DFT results

rock salt MgS(110) surface (20.1 Å thick film) was studied in HSE06@PBE, where its computed E_g equals 2.81 eV.